CdSiNSb [#156] by DFT-PBE -> theoretical band-gap energy 0.00 eV
Al2B2N3P [Pmm2], at 0.5 GPa by DFT-PBEsol -> theoretical band-gap energy 1.48 eV
GeSi2N4 [Pm], -3% uniaxial strain along [100] by HSE06@PBE -> theoretical band-gap energy 5.15 eV
BiInSe3, nanosheet, in-plane ε_xx = ε_yy = +1.5% by DFT-HSE06 -> theoretical band-gap energy 1.74 eV
InAlPSb [#115] by B3PW91 -> theoretical band-gap energy 1.28 eV
SrGaSnH [#156] by GW (G₀W₀@LDA) -> theoretical band-gap energy 0.72 eV
TiCo4Al [#216] by DFT (LDA) -> theoretical band-gap energy 0.00 eV
AgTaO3 [#221] by DFT-PBE -> theoretical band-gap energy 1.73 eV
CaTi4S8 [#166] by HSE03 -> theoretical band-gap energy 0.00 eV
ilmenite CdSnO3 by mBJ -> theoretical band-gap energy 3.14 eV; vs measured: band gap 3.07 eV (ilmenite)
AgSrLaTeO6 [#216] by DFT-PBEsol -> theoretical band-gap energy 0.00 eV
WMoO6 [#4], (001) plane strained biaxially by -3%, remaining dimensions unchanged by HSE06@PBE -> theoretical band-gap energy 3.03 eV
HfSiSe [#129], same cell size and shape as HfSiS by RPBE -> theoretical band-gap energy 0.00 eV
SiGeO4 [Cmmm], -1.5% biaxial strain in the (001) plane by GW (G₀W₀@PBE) -> theoretical band-gap energy 5.82 eV
Al2PAs [P3m1], -2.4% uniaxial strain along [0001] by WC+SOC -> theoretical band-gap energy 1.44 eV
Mg2Zn4SSe5 [#156], +1.6% equibiaxial strain in (0001) by HSE06@PBE -> theoretical band-gap energy 2.43 eV